Calculated properties

| Crystal | Space group | Case | Theory | Remark | Isotropic ²⁹Si hyperfine coupling a [MHz] | Axial ²⁹Si hyperfine coupling b (A∥ = a + 2b) [MHz] |
|---|---|---|---|---|---|---|
| 4H-carborundum | P6_3mc, #186 | Si antisite on the C site (SiC), 4H polytype, charge +1, spin 1/2, on the quasi-cubic site of C, about C1 symmetry, nucleus: Si with 4 C at 1.88 to 1.91 Å, 4.8 Å from the atom with the most spin | r²SCAN on HSE06 geometries | rough, as it's sensitive to the k-mesh; the isotropic part lacks core polarization | 6.51 | -3.78 |
| α-quartz silicon(IV) oxide | P3_221, #154 | Fe dopant on a Si site (FeSi), charge +1, spin 3/2, about C2 symmetry, nucleus: Si with 4 O at 1.59 to 1.66 Å, 3.21 Å from the atom with the most spin, mean of 2 alike | hybrid DFT (HSE06) | the isotropic part lacks core polarization | -9.78 | -1.32 |
| diamond cubic Si | Fd-3m | As on Si's site next to Pt on Si's site, charge -1, spin 1, about C3v symmetry, nucleus: Si with 1 Pt at 2.31 Å and 3 Si at 2.33 to 2.36 Å, 2.31 Å from the atom with the most spin, mean of 3 alike | hybrid DFT (HSE06) | the ground state is unsure; sensitive to the k-mesh; rough, as it's sensitive to the k-mesh; the isotropic part lacks core polarization | -63.3 | -9.75 |
| β-Si3N4 | P63/m | Ta on Si's site, charge 0, spin 1/2, about Cs symmetry, nucleus: Si with 4 N at 1.73 to 1.74 Å, 4.59 Å from the atom with the most spin | r²SCAN on HSE06 geometries | the isotropic part lacks core polarization | -23.9 | -1.53 |
| Si2N2O | Cmc21 | Cu on Si's site, charge 0, spin 3/2, about C1 symmetry, nucleus: Si with 1 O at 1.61 Å and 3 N at 1.71 to 1.77 Å, 3.16 Å from the atom with the most spin | hybrid DFT (HSE06) | the isotropic part lacks core polarization | 7.95 | -0.41 |